* CuNbNi3Pt in R3m, no. 160: r²SCAN NbPtCu4–NbPtNi4 mixing energy (F-43m endmembers as reference) -2.036 meV atom⁻¹